First-principles data

amorphous Zr92La8 oxide / r²SCAN+rVV10 (remark: a learned potential made the glass) / mass per unit volume: 5.525 g/cm³ / Young's modulus: 133 GPa / average cation coordination: 6.57 / average bond distance: 2.166 Å / ΔE$_{f}$: -3.67 eV/atom
amorphous 90.1SiO$_{2}$-9.9Al$_{2}$O$_{3}$ (mol%) / r2SCAN (remark: a learned potential made the glass) / DC dielectric constant: 4.14
amorphous Ga$_{12}$Ge$_{11.5}$Sb$_{8}$Se$_{68.5}$ / r²SCAN+D3 (remark: a learned potential made the glass) / formation energy E$_{f}$: -0.265 eV/atom
amorphous 66.7SiO$_{2}$-20.7Al$_{2}$O$_{3}$-12.7B$_{2}$O$_{3}$ (mol%) / r2SCAN (remark: a learned potential made the glass) / DC dielectric constant: 4.69
amorphous 60.3SnO$_{2}$-28.2In$_{2}$O$_{3}$-11.5WO$_{3}$ (mol%) / r2SCAN (remark: a learned potential made the glass) / DC dielectric constant: 15.4
amorphous 47Al$_{2}$O$_{3}$-33Ta$_{2}$O$_{5}$-20La$_{2}$O$_{3}$ (mol%) / r2SCAN (remark: a learned potential made the glass) / DC dielectric constant: 14.6
amorphous 46SnO$_{2}$-28ZnO-26SiO$_{2}$ (mol%) / r²SCAN+rVV10 (remark: a learned potential made the glass) / mass per unit volume: 5.244 g/cm³ / Young's modulus: 99.4 GPa / average cation coordination: 4.97 / average bond distance: 1.956 Å / ΔE$_{f}$: -2.04 eV/atom
amorphous Ge$_{18}$As$_{13}$Te$_{69}$ / a learned potential / density (d): 5.310 g/cm³ / atomic number density ρ$_{0}$: 28.85 atoms/nm³ / average coordination number: 2.624
amorphous Si$_{62}$C$_{38}$ (mass density 2.505 g cm⁻³) / r²SCAN+rVV10 (remark: a learned potential made the glass) / Young's modulus: 191 GPa / average bond distance: 2.040 Å / ΔE$_{f}$: 0.254 eV/atom / mean normal stress (positive in compression): -8.1 GPa
amorphous Si$_{68}$C$_{17}$N$_{15}$ (mass density 2.646 g cm⁻³) / r²SCAN with HSE06's shift (remark: a learned potential made the glass; this method failed a lab check: refractive index) / n (λ = 633 nm): 3.598
amorphous Sn66Al34 oxide / r2SCAN (remark: a learned potential made the glass) / DC dielectric constant: 12.7
amorphous Al78Ti14Hf8 oxide / r2SCAN (remark: a learned potential made the glass) / DC dielectric constant: 11.6
amorphous 67Al$_{2}$O$_{3}$-33Sc$_{2}$O$_{3}$ (mol%) / r2SCAN (remark: a learned potential made the glass) / DC dielectric constant: 11.7
amorphous 76Ta$_{2}$O$_{5}$-24Nb$_{2}$O$_{5}$ (mol%) / r²SCAN with HSE06's shift (remark: a learned potential made the glass) / calculated E$_{g}$ (Tauc): 4.30 eV / n (λ = 633 nm): 2.126
amorphous 37.9Bi$_{2}$O$_{3}$-62.1PbO (mol%) / r2SCAN (remark: a learned potential made the glass) / DC dielectric constant: 20.5
amorphous B$_{58}$C$_{34}$H$_{8}$ (mass density 2.696 g cm⁻³) / r²SCAN+rVV10 (remark: a learned potential made the glass) / Young's modulus: 428 GPa / average coordination number: 4.92 / average bond distance: 1.674 Å / ΔE$_{f}$: 0.372 eV/atom / mean normal stress (positive in compression): 16 GPa